crystal & functional & energy relative to the starting structure [eV] \\
\hline
Si(001) surface with 1 Si removed and 3 Ge and 2 H introduced (configuration 680410) & PBEsol & 0.07 \\